Computed values

Task: estimate the LDA result for ordered Pb2SnSe2.5Te0.5 (No. 156) (strained +1.2% in shear between [1-100] and [11-20]).
Answer: strain energy per atom 0.451 meV per atom and shearing stress (τ) 0.422 GPa

Task: estimate the r2SCAN+rVV10 result for Ti2ZrSe5Te (P3m1) (+1.5% biaxial strain in the (0001) plane).
Answer: strain energy per atom 3.785 meV per atom and average in-plane normal stress (+ tensile, − compressive) 1.853 GPa

Q: What does r2SCAN+D3(BJ) give for Ag2 Cl6 Sn1 (No. 148) (biaxially strained by -2% in the (0001) plane)?
A: The strain energy per atom is 4.426 meV per atom and the average in-plane normal stress (+ tensile, − compressive) is -1.365 GPa.

Q: What does PET-OMAD-S+D3(BJ) (machine-learned potential) give for alpha-WSnO4 (strained +4.5% in shear between [001] and [100])?
A: The strain energy per atom is 4.181 meV per atom and the shearing stress (τ) is 2.218 GPa.

Q: What does SevenNet-l3i5 (machine-learned potential) give for Au1 Li2 Sb1 (No. 216) (uniaxial strain ∥ [110]: +1.5%)?
A: The strain energy per atom is 0.170 meV per atom and the stress along the uniaxial loading direction (positive for tension) is 0.201 GPa.

Q: What does GFN1-xTB (tight binding) give for Al1 Ga1 In4 N6 (No. 143) (strained +1.5% in shear between [11-20] and [1-100])?
A: The strain energy per atom is 0.229 meV per atom and the shearing stress (τ) is 0.529 GPa.

Q: What does r²SCAN give for In2Au4BiSb (Amm2) (-1.6% uniaxial strain along [010]) (remark: doubtful)?
A: The strain energy per atom is 0.611 meV per atom.

Q: What does PET-OMat-S (machine-learned potential) give for Ga1 In1 O4 Zn1 (No. 160) (strained +1.5% in shear between [11-20] and [1-100])?
A: The strain energy per atom is 0.507 meV per atom and the shearing stress (τ) is 0.858 GPa.

Q: What does PBEsol give for O5 Ta2 (No. 59) (uniaxial strain ∥ [100]: -1%)?
A: The strain energy per atom is 1.182 meV per atom and the stress along the uniaxial loading direction (positive for tension) is -2.588 GPa.

Q: What does r²SCAN give for Mo2 S3 (No. 11) (biaxially strained by +0.75% in the (001) plane)?
A: The strain energy per atom is 0.926 meV per atom and the average in-plane normal stress (+ tensile, − compressive) is 1.397 GPa.

Q: What does PET-OMat-S (machine-learned potential) give for Cu3Au-type Mn3Ge (biaxially strained by +1.6% in the (111) plane)?
A: The strain energy per atom is 6.971 meV per atom and the average in-plane normal stress (+ tensile, − compressive) is 5.595 GPa.

Task: estimate the SevenNet-l3i5 (machine-learned potential) result for Al2 C3 Ti5 (No. 166) (biaxially strained by +1% in the (11-20) plane).
Answer: strain energy per atom 2.398 meV per atom and average in-plane normal stress (+ tensile, − compressive) 2.859 GPa

Q: What does MACE-MPA-0 (machine-learned potential) give for Al2InGa5As7Sb (Pm) (-1% uniaxial strain along [001])?
A: The strain energy per atom is 0.739 meV per atom and the stress along the uniaxial loading direction (positive for tension) is -0.948 GPa.

Task: estimate the OFR2 result for AgIn3As2Te2 (P-4m2) (+1.5% shear strain between [001] and [100]).
Answer: strain energy per atom 0.488 meV per atom and shearing stress (τ) 0.345 GPa

Q: What does EAM (force field) give for C15 ZrFe2 (biaxially strained by -0.5% in the (001) plane)?
A: The strain energy per atom is 0.738 meV per atom and the average in-plane normal stress (+ tensile, − compressive) is -1.733 GPa.

Q: What does r²SCAN give for Ga1 S2 Se4 Y3 (No. 1) (biaxially strained by +1.2% in the (001) plane)?
A: The strain energy per atom is 2.173 meV per atom and the average in-plane normal stress (+ tensile, − compressive) is 1.202 GPa.

Task: estimate the GFN1-xTB (tight binding) result for ordered Sn0.1Ge0.3Si0.6 (No. 44) (strained +2.25% in shear between [001] and [010]).
Answer: strain energy per atom 1.527 meV per atom and shearing stress (τ) 0.930 GPa

Q: What does PBEsol give for BaSrBi4O12 (C2/m) (+0.8% biaxial strain in the (001) plane)?
A: The strain energy per atom is 0.470 meV per atom and the average in-plane normal stress (+ tensile, − compressive) is 0.728 GPa.

Q: What does SOGGA give for LaAg3Sb2 (P-3m1) (+3.38% shear strain between [1-100] and [11-20])?
A: The strain energy per atom is 3.586 meV per atom and the shearing stress (τ) is 1.558 GPa.

Q: What does r²SCAN give for As5 La6 P1 (No. 12) (strained +1.5% in shear between [001] and [010])?
A: The strain energy per atom is 0.928 meV per atom and the shearing stress (τ) is 0.670 GPa.

Task: estimate the rVV10 result for C14H4S12 (No. 4) (uniaxial strain ∥ [100]: -2.4%) (remark: doubtful: the cell isn't fully relaxed).
Answer: strain energy per atom 0.877 meV per atom and stress along the uniaxial loading direction (positive for tension) -0.806 GPa

Q: What does PET-OMat-S (machine-learned potential) give for ordered Cs0.75Rb0.25SnBi (No. 8) (uniaxial strain ∥ [001]: -4.5%)?
A: The strain energy per atom is 4.770 meV per atom and the stress along the uniaxial loading direction (positive for tension) is -0.787 GPa.

Task: estimate the r²SCAN result for ordered In0.25Al0.75Sb0.5As0.5 (No. 160) (-2.25% biaxial (0001) strain at constant perpendicular cell length).
Answer: strain energy per atom 13.08 meV per atom and average in-plane normal stress (+ tensile, − compressive) -3.557 GPa

Q: What does MACE-MPA-0 (machine-learned potential) give for C6 Co1 Cs2 N6 Na1 (No. 225) (+3.6% biaxial (001) strain at constant perpendicular cell length)?
A: The strain energy per atom is 8.153 meV per atom and the average in-plane normal stress (+ tensile, − compressive) is 1.602 GPa.

Q: What does MACE-MPA-0 (machine-learned potential) give for Ba2SnTe3 (C2/c) (+0.75% biaxial strain in the (001) plane)?
A: The strain energy per atom is 0.778 meV per atom and the average in-plane normal stress (+ tensile, − compressive) is 0.400 GPa.

Q: What does PET-MAD-S 1.6 (machine-learned potential) give for Pb2CdSSe2 (I4mm) (-0.8% biaxial strain in the (001) plane)?
A: The strain energy per atom is 1.242 meV per atom and the average in-plane normal stress (+ tensile, − compressive) is -0.957 GPa.

Task: estimate the r2SCAN+rVV10 result for ordered W0.5Mo0.5Se0.25Te1.75 (No. 8) (biaxially strained by +1% in the (100) plane).
Answer: strain energy per atom 2.398 meV per atom and average in-plane normal stress (+ tensile, − compressive) 1.579 GPa

Q: What does SOGGA give for ordered Hg0.5Cd0.5Se0.5Te0.5 (No. 156) (+2.4% strain along [1-100], no Poisson relaxation)?
A: The strain energy per atom is 3.156 meV per atom and the stress along the uniaxial loading direction (positive for tension) is 1.498 GPa.

Task: estimate the HSE06 result for Cu2 Fe3 Ir3 (No. 65) (biaxially strained by -3.6% in the (001) plane) (remark: doubtful).
Answer: strain energy per atom 40.74 meV per atom and average in-plane normal stress (+ tensile, − compressive) -14.74 GPa

Task: estimate the MACE-MPA-0+D3(BJ) (machine-learned potential) result for SrBi2O6 (P-31m) (+3% uniaxial strain along [11-20]).
Answer: strain energy per atom 4.847 meV per atom and stress along the uniaxial loading direction (positive for tension) 3.168 GPa

Task: estimate the SevenNet-l3i5 (machine-learned potential) result for Co4 Ga5 Rh1 (No. 123) (uniaxial strain ∥ [001]: +0.5%).
Answer: strain energy per atom 0.073 meV per atom and stress along the uniaxial loading direction (positive for tension) 0.378 GPa

Q: What does PET-OMat-S (machine-learned potential) give for Ga2 La1 (No. 191) (uniaxial strain ∥ [1-100]: -2%)?
A: The strain energy per atom is 3.488 meV per atom and the stress along the uniaxial loading direction (positive for tension) is -2.318 GPa.